First-principles data

DyIn3O6 (space group Pcca) / DFT (r2SCAN) / formation energy -2.35 eV/atom
Hf1 Nb1 Si1 (space group #139) / DFT (r2SCAN) / formation energy -0.74 eV/atom